Computed values

cuprous oxide (space group No. 63), (100) surface plane, 7.4 Å thin film / r²SCAN+D4 / calculated energy gap 1.19 eV [measured: bulk Cu2O (phase not stated): band gap = 2.17 eV (yellow series, forbidden transition)]
LaIr (space group P63/mmc), (10-10) surface, 3.8 Å film / TM / calculated energy gap 0.00 eV
TiSe (space group P-6m2) / HISS / calculated energy gap 0.00 eV
tantalum tungsten nitride (TaWN) (space group No. 129), (100) surface plane, 9.2 Å thin film / HSE06 hybrid DFT / calculated energy gap 0.00 eV
Sc3Au2Cu (space group P4/mmm), (110) surface, 11.7 Å film / GGA-PBEsol / calculated energy gap 0.00 eV
HfSSe (space group No. 12), 2D form, 2 ML / r²SCAN+D3(BJ) / calculated energy gap 1.01 eV
Al2S2Te (space group No. 109) / r²SCAN+D3(BJ) / calculated energy gap 3.12 eV
rhodium tin telluride (RhSnTe) (space group No. 14), (110) surface plane, 8.8 Å thin film / HSE06 hybrid DFT / calculated energy gap 0.30 eV
Ta-Nb-Sn compound TaNbSn (space group No. 107), (100) surface plane, 3.5 Å thin film / HSE06 hybrid DFT / calculated energy gap 0.00 eV
WMoS3Te (space group No. 8) / HSE06@PBE / calculated energy gap 1.13 eV
zirconium tantalum tin selenide (ZrTaSnSe6) (space group No. 8), 2D form, 1L / HSE06+D3(BJ) / calculated energy gap 0.00 eV
Pd8Zn2As (space group Immm), (001) surface, 19.7 Å film / HSE06 hybrid DFT / calculated energy gap 0.00 eV
Eu2H3Br (space group P-3m1), (11-20) surface, 7.9 Å film / HSE06 hybrid DFT / calculated energy gap 1.68 eV
tungsten molybdenum carbide (WMoC2) (space group No. 44), (100) surface plane, 7.2 Å thin film / HSE06 hybrid DFT / calculated energy gap 0.00 eV [measured: bulk WMoC2 (hexagonal, P-6m2): band gap = 0 eV (a metal, no gap)]
yttrium scandium indium nitride (YScIn2N4) (space group No. 99), (110) surface plane, 4.7 Å thin film / HSE06 hybrid DFT / calculated energy gap 1.47 eV
pyrochlore cadmium pyrotantalate / LC-ωPBE / calculated energy gap 9.04 eV [measured: band gap = 3.35 eV]